We ran DD-RSH-CAM on Ni at the W position in tungstenite (WS2) (P6_3/mmc) and found that its distance from the Ni atom to its nearest neighbour, S (charge 0) is 2.33 Å, its displacement of the Ni atom from the lattice site (charge 0) is 0.28 Å, its distance from the Ni atom to its nearest neighbour, S (charge -1) is 2.33 Å, its displacement of the Ni atom from the lattice site (charge -1) is 0.34 Å, its distance from the Ni atom to its nearest neighbour, S (charge -2) is 2.33 Å and its displacement of the Ni atom from the lattice site (charge -2) is 0.28 Å.

When Ni substitutional at the Pt site of freestanding single-layer 1T-PtS2 is calculated with HSE06 hybrid DFT (remark: such sites, shapes and spins missed their lab check), the distance from the Ni atom to its nearest neighbour, S (charge -1) is 2.28 Å, the Bader charge of the Ni atom (charge -1) is 0.82 e, the net spin moment (charge -2) is 2 μB, the distance from the Ni atom to its nearest neighbour, S (charge -2) is 2.44 Å and the Bader charge of the Ni atom (charge -2) is 0.90 e.

When Ni at the Mo position in rhombohedral MoS2 is calculated with HSE06 hybrid DFT, the distance from the Ni atom to its nearest neighbour, S (charge 0) is 2.19 Å, the displacement of the Ni atom from the lattice site (charge 0) is 0.57 Å, the distance from the Ni atom to its nearest neighbour, S (charge -1) is 2.38 Å, the displacement of the Ni atom from the lattice site (charge -1) is 0.01 Å, the distance from the Ni atom to its nearest neighbour, S (charge -2) is 2.18 Å and the displacement of the Ni atom from the lattice site (charge -2) is 0.64 Å.